Computed values

| Formula | System | Theory | Nearest-neighbour Cu–Al distance, charge state +1 [Å] |
|---|---|---|---|
| aluminum antimonide | Cu<sub>i</sub> center | DD-RSH-CAM | 2.61 |